Calculated properties

DFT (r2SCAN) gives tetragonal BeGe₂Nb₂ (No. 127) a formation energy of -0.12 eV per atom.
DFT (r2SCAN) gives orthorhombic BC₅Ca (No. 38) a formation energy of -0.22 eV per atom.